First-principles data

When N on O's site next to interstitial H in wurtzite ZnO (space group P63mc) (charge +1, spin 1/2, about Cs symmetry, nucleus: Zn with 3 O at 1.90 to 1.93 Å and 1 H at 2.09 Å, 2.76 Å from the atom with the most spin) is calculated with r2SCAN on HSE06 geometries, the ⁶⁷Zn quadrupolar coupling constant CQ is 52.4 MHz and the spin density integrated over the atom's Voronoi cell is 0.005 electrons.